Computed values

r²SCAN+rVV10 predicts that a bilayer of SnSSe (S-Sn-Se from the bottom) on SnS2 in AbC BcA stacking (sites lettered from the bottom, anions in capitals, strained to a common lattice) (remark: not checked against measurements) has a Γ-point valence band edge referenced to the upper vacuum level of -6.235 eV, a proportion of the valence-band-edge state localised in layer 1 from the bottom of 0.00 %, a proportion of the valence-band-edge state localised in layer 2 from the bottom of 100 %, a conduction band edge at M with respect to the vacuum level above the slab of -5.163 eV, a fraction of the CBM state localized on layer 1 from the bottom of 38 % and a fraction of the CBM state localized on layer 2 from the bottom of 62 %.